Computed values

According to DFT (r2SCAN), Ce6GdTh (I4mm, No. 107) has a mean atomic volume of 30 A^3/atom. According to r²SCAN+rVV10, half-Heusler ScAuSn (F-43m) has a net magnetization of 0.0 μB per atom.